DFT results

[HSE06 hybrid DFT] Au1 Ca4 Pt1, (101)-oriented film, ≈12-Å-thick layer, film plane {111} in the underlying cubic frame: DOS near E_F (about ±0.2 eV) = 0.290 states/eV per atom
[r2SCAN meta-GGA] Cu3 O1 Ti3 (space group Fd3̄m, cubic), substitutional Ag impurity at the Ti site, on 1 of 12 sublattice sites: ΔE_sub = 1.6 eV
[r2SCAN meta-GGA] MgRuNiGa (space group F-43m), (110) surface, 8.4 Å film: E_vac − E_F = 4.2 eV
[DFT (PBEsol)] Au1 Pt2, (0001)-oriented film, ≈14-Å-thick layer, film plane {111} in the underlying cubic frame, outermost Pt exchanged for Ir: E_vac − E_F = 6.0 eV
[BEEF-vdW] Ge3 Sc2 Si3 (space group C2/m, monoclinic): DOS near E_F (about ±0.4 eV) = 0.359 states/eV per atom
[DFT (PBEsol)] S1 Sc2 (101̄0) surface (space group P6₃/mmc, hexagonal), 14.8 Å thick film: DOS near E_F (about ±0.2 eV) = 1.373 states/eV per atom
[DFT (PBEsol)] As2 Ca1 O8 Sn1 (space group C2/m, monoclinic), neutral Ca vacancy, 48-atom cell, chemical potentials of the pure elements: formation energy = 10.7 eV
[DFT (PBEsol)] Mn1 Si2 Zr6 (space group P6̄2m, hexagonal): ΔH_f = -0.5 eV/atom
[r2SCAN meta-GGA] Ca1 K2 S4 Sn2 (100) surface (space group C2/m, monoclinic), 19.5 Å thick film: surface energy per unit area = 0.3 J m-2
[MACE-MPA-0+D3(BJ) (machine-learned potential)] InGa3S4 (space group Cm): Voigt–Reuss–Hill shear modulus = 22.86 GPa, Hill-averaged Young's modulus = 55.55 GPa, ω_max(Γ) of the simulation cell = 347.8 cm-1, GaS–InS mixing energy (R3̄m endmembers as reference) = 20.56 meV atom⁻¹, Hill-averaged Poisson ratio = 0.215
[r2SCAN+rVV10] La1 Mn1 O6 Sb1 (space group P312, trigonal): average electron effective mass = 1.30 m_e
[DFT (PBEsol)] Ru1 V2 (001) surface (space group Cmcm, orthorhombic), 4.2 Å thick film: surface energy per unit area = 2.9 J m-2
[r2SCAN meta-GGA] Ba1 P4 Pd2 (100) surface (space group I4/mmm, tetragonal), 6.8 Å thick film: surface energy per unit area = 0.6 J m-2
[N12] Ta5Ti3C8 (space group R3m) (remark: doubtful: it includes the strain energy of another functional's geometry): ΔH_f = -0.7 eV/atom
[r2SCAN+SOC] Mg1 Pd14 Sb1 (space group P4/mmm, tetragonal), substitutional Pt impurity at the Pd site (site 1 of 5), on 1 of 28 sublattice sites: ΔE_sub = -0.1 eV
[DFT (PBEsol)] Al1 Cu4 Ga3 Ir4 Zr4 (space group P4̄3m, cubic): ΔH_f = -0.6 eV/atom
[r2SCAN meta-GGA] tetragonal barium peroxide (100) surface, 20.8 Å thick film: calculated electronic band gap = 2.3 eV
[rVV10] Hf3 S10 Ti2 (space group C2/m, monoclinic), two-dimensional (2D) nanosheet, 1 monolayer: cleavage energy = 0.4 J m-2
[r2SCAN+SOC] Au1 Rh2 Zr2 (space group P4/mbm, tetragonal): calculated electronic band gap = 0.0 eV
[HSEsol] Co3 Ni1 Ti2 (space group R3̄m, rhombohedral), substitutional Ta impurity at the Ti site, on 1 of 8 sublattice sites (remark: doubtful: the cells may be in different spin or electronic states, so their differences needn't come from the stated change): DOS near E_F (about ±0.4 eV) = 0.528 states/eV per atom
[DFT-LDA] Ba1 P3 Pt2 (space group P2₁/c, monoclinic), substitutional Co impurity at the Pt site (site 1 of 3), on 1 of 8 sublattice sites: calculated E_gap (HOMO-LUMO) = 0.000 eV
[r2SCAN meta-GGA] CaTi2O4-type magnesium aluminate, substitutional Re impurity at the Mg site, on 1 of 6 sublattice sites: ΔE_sub = 9.2 eV
[HSE06 hybrid DFT] In1 O1 Sr3 (space group Pmma, orthorhombic), neutral O vacancy, 30-atom cell, chemical potentials of the pure elements (remark: doubtful: it includes the strain energy of another functional's geometry): formation energy = 5.3 eV
[HSE06 hybrid DFT] CoS2O6F2 (space group P-3): net magnetic moment μ = 0.3 μB per atom
[rSCAN] TaW (space group R3) (remark: doubtful: it includes the strain energy of another functional's geometry): alloy formation energy referenced to the Pm3̄n phases of tantalum and tungsten = 2.318 meV atom⁻¹
[HSE06 hybrid DFT] Ga1 Mg1 Pd5 (space group P4/mmm, tetragonal), neutral Mg-on-Pd antisite (12-fold site), 28-atom simulation cell: DOS near E_F (about ±0.4 eV) = 0.249 states/eV per atom
[HSE06+D3] HfS3 (space group P21/m), Te substituting for Hf, 1 in 8: calculated largest gap near E_F = 1.954 eV, calculated E_gap (HOMO-LUMO) = 1.954 eV [experiment: undoped HfS3 (ZrSe3 type, P21/m): optical gap 1.95 eV (diffuse reflectance spectroscopy)]
[rev-vdW-DF2] Ni4 Ru1 Si10 (space group R3̄m, rhombohedral): DOS near E_F (about ±0.4 eV) = 0.278 states/eV per atom
[r2SCAN meta-GGA] In1 N1 Ti2 (space group R3m, rhombohedral), substitutional C impurity at the N site, on 1 of 7 sublattice sites: a = 3.076 Å, length of lattice vector c = 21.13 Å, average of the 6 shortest interatomic distances from the doping site = 2.112 Å, relative variation of the volume per atom = 0.794 %
[HSEsol] Al1 As5 B2 Ga2 (112̄0) surface (space group R3m, rhombohedral), 7.5 Å thick film (remark: doubtful: it includes the strain energy of another functional's geometry): surface energy per unit area = 0.6 J m-2
[r2SCAN+rVV10] Cd1 In2 S2 Se2 (space group C2, monoclinic), substitutional Pb impurity at the In site (site 1 of 2), on 1 of 10 sublattice sites: ΔE_sub = 1.6 eV
[DFT-LDA] As1 B3 In3 P5 (space group P3m1, trigonal), substitutional Al impurity at the In site (site 2 of 3), on 1 of 9 sublattice sites: DOS near E_F (about ±0.4 eV) = 0.120 states/eV per atom